Calculations on the reaction O-SnCl* + Sb(SiMe3)3 → O-Sn(Sb(SiMe3)2)* + SiMe3Cl (ligand swap with a co-reactant; following O-H* + SnCl2 → O-SnCl* + HCl; the grafted Sn is bonded to one O and one OH of the surface) on alpha-cristobalite SiO$_{2}$ (101) surface, single silanol coverage 4.9 /nm² (periodic surface cell, 1.63 nm²) with rev-vdW-DF2//r2SCAN+rVV10 (remark: not checked against measurements) yield a surface reaction barrier from the adsorbed reactant, E$_{act}$ of 1.25 eV, an apparent activation energy (TS relative to the separated reactants) of 0.20 eV and an activation energy of the reverse reaction starting from the adsorbed products of 0.73 eV.